Simulation summary

reaction MoH2(EtCp)2* → MoH2(cyclo[C(CHCH3)CHCHCHCH])(EtCp)* + H* on Mo(110) precovered with 9.1 H per nm², 1.75 nm² surface supercell / harmonic transition-state theory on rev-vdW-DF2 (remark: this method missed its lab check on clean surfaces' barriers; an adsorbate's ring lies on the surface, and has nearly left its metal; may be too fast, as any rise to the separated fragments isn't counted) / log10 of the forward rate constant in s⁻¹ (200 °C) 7.1 / log10 of the forward rate constant in s⁻¹ (300 °C) 8.0 / log10 of the forward rate constant in s⁻¹ (400 °C) 8.7
reaction Ni(CH2CHCH2)2* → Ni(CH2CHCH2)* + CH2CHCH2* on Si-terminated NiSi2(111) precovered with 2.6 N(CH3)2 per nm², 1.15 nm² surface supercell / harmonic transition-state theory on RPBE//rev-vdW-DF2 (remark: may be too fast, as any rise to the separated fragments isn't counted; the reactant is unbound in this method, so this means little) / log10 of the forward rate constant in s⁻¹ (200 °C) 10.4 / log10 of the forward rate constant in s⁻¹ (300 °C) 10.9 / log10 of the forward rate constant in s⁻¹ (400 °C) 11.3
SiClF2(ads) → SiClF(ads) + F(ads) on CoSi2(110) with mixed Co/Si termination / harmonic transition-state theory on optB88-vdW//rev-vdW-DF2 (remark: the same calculation in rev-vdW-DF2 missed its lab check on barriers) / log10 of the forward rate constant in s⁻¹ (200 °C) 7.7 / log10 of the forward rate constant in s⁻¹ (300 °C) 8.6 / log10 of the forward rate constant in s⁻¹ (400 °C) 9.3 / log10 of the backward rate constant in s⁻¹ (300 °C, per site at unit coverages) 11.2
the reaction Rh(PF3)* → Rh* + PF3* on Rh(111) precovered with 6.0 P per nm², 1.01 nm² cell / harmonic transition-state theory on optB88-vdW//rev-vdW-DF2 (remark: the same calculation in rev-vdW-DF2 missed its lab check on clean surfaces' barriers; the barrier may be too high, as the path starts above the reactants' lowest state) / log10 of the forward rate constant in s⁻¹ (200 °C) 3.6 / log10 of the forward rate constant in s⁻¹ (300 °C) 5.1 / log10 of the forward rate constant in s⁻¹ (400 °C) 6.1
dissociation of adsorbed CF into C and F adatoms on Ru(0001) with 5.9 preadsorbed N atoms per nm², 1.02 nm² surface supercell / harmonic transition-state theory on r²SCAN+rVV10//rev-vdW-DF2 (remark: the same calculation in rev-vdW-DF2 missed its lab check on clean surfaces' barriers) / log10 of the forward rate constant in s⁻¹ (200 °C) -3.6 / log10 of the forward rate constant in s⁻¹ (300 °C) -0.7 / log10 of the forward rate constant in s⁻¹ (400 °C) 1.3 / log10 of the backward rate constant in s⁻¹ (300 °C, per site at unit coverages) 2.1
reaction Hf(NH3)CpCl2* → HfCpCl2* + NH3* on Hf/N-terminated HfN(100) / harmonic transition-state theory on r²SCAN+rVV10//rev-vdW-DF2 (remark: the same calculation in rev-vdW-DF2 missed its lab check on barriers) / log10 of the forward rate constant in s⁻¹ (200 °C) 12.0 / log10 of the forward rate constant in s⁻¹ (300 °C) 12.3 / log10 of the forward rate constant in s⁻¹ (400 °C) 12.4 / log10 of the backward rate constant in s⁻¹ (300 °C, per site at unit coverages) 4.4
TiBr4* dissociation to TiBr3* + Br* over I-precovered (5.9 nm⁻²), Si-terminated C54-TiSi2(111), 1.36 nm² surface supercell / harmonic transition-state theory on optB88-vdW//rev-vdW-DF2 (remark: the same calculation in rev-vdW-DF2 missed its lab check on clean surfaces' barriers; the layer has a lower arrangement that the search missed; the layer rearranges into a higher form than its reference, and a lower one may exist; only an estimate, as no saddle converged; may be too fast, as any rise to the separated fragments isn't counted) / log10 of the forward rate constant in s⁻¹ (200 °C) 9.0 / log10 of the forward rate constant in s⁻¹ (300 °C) 9.5 / log10 of the forward rate constant in s⁻¹ (400 °C) 9.9
reaction Al(CH3)2Cl* → Al(CH3)2* + Cl* on Al-terminated θ-CuAl2(001) precovered with 2.2 dmap per nm², 1.83 nm² cell, dmap: 1-dimethylamino-2-propoxide / harmonic transition-state theory on optB88-vdW//rev-vdW-DF2 (remark: the same calculation in rev-vdW-DF2 missed its lab check on clean surfaces' barriers; the surface itself rearranges; getting through the layer probably has a higher barrier; may be too fast, as any rise to the separated fragments isn't counted) / log10 of the forward rate constant in s⁻¹ (200 °C) 8.5 / log10 of the forward rate constant in s⁻¹ (300 °C) 9.1 / log10 of the forward rate constant in s⁻¹ (400 °C) 9.5 / log10 of the reaction probability per collision from the gas (300 °C, if the layer doesn't block it) 0.0
the reaction Al(N(CH3)2)3* → Al(N(CH3)2)2* + N(CH3)2* on Al-terminated RuAl(100) precovered with 1.9 (EtCp) per nm², 1.61 nm² cell / harmonic transition-state theory on RPBE//rev-vdW-DF2 (remark: the layer rearranges into a higher form than its reference, and a lower one may exist; the layer has a lower arrangement that the search missed; the search may have missed a lower arrangement of the layer; may be too fast, as any rise to the separated fragments isn't counted; the reactant is unbound in this method, so this means little) / log10 of the forward rate constant in s⁻¹ (200 °C) 6.3 / log10 of the forward rate constant in s⁻¹ (300 °C) 7.6 / log10 of the forward rate constant in s⁻¹ (400 °C) 8.4
the reaction Ni(tmeda)Cl* → NiCl* + tmeda* on Ni(111), tmeda: tetramethylethylenediamine / harmonic transition-state theory on rev-vdW-DF2 (remark: this method missed its lab check on barriers; only an estimate, as no saddle converged) / log10 of the forward rate constant in s⁻¹ (200 °C) -0.2 / log10 of the forward rate constant in s⁻¹ (300 °C) 2.1 / log10 of the forward rate constant in s⁻¹ (400 °C) 3.7 / log10 of the backward rate constant in s⁻¹ (300 °C, per site at unit coverages) 9.0
reaction AlH(Me-amd)* → AlH* + Me-amd* on Al-terminated NiAl(100), Me-amd: N,N'-dimethylacetamidinate / harmonic transition-state theory on optB88-vdW//rev-vdW-DF2 (remark: the same calculation in rev-vdW-DF2 missed its lab check on barriers) / log10 of the forward rate constant in s⁻¹ (200 °C) 6.1 / log10 of the forward rate constant in s⁻¹ (300 °C) 7.5 / log10 of the forward rate constant in s⁻¹ (400 °C) 8.5 / log10 of the backward rate constant in s⁻¹ (300 °C, per site at unit coverages) 4.6
reaction ScI3* + SiCl3* → ScI2* + SiCl3I* on Sc/Si-terminated ScSi(010) (axes c < a < b) / harmonic transition-state theory on r²SCAN+rVV10//rev-vdW-DF2 (remark: the same calculation in rev-vdW-DF2 missed its lab check on barriers; close to its periodic image, so may depend on the cell's size; only an estimate, as no saddle converged; a reactant or product has no intact minimum; further bonds break past the saddle) / log10 of the forward rate constant in s⁻¹ (200 °C, per site at unit coverages) 4.6 / log10 of the forward rate constant in s⁻¹ (300 °C, per site at unit coverages) 6.0 / log10 of the forward rate constant in s⁻¹ (400 °C, per site at unit coverages) 6.9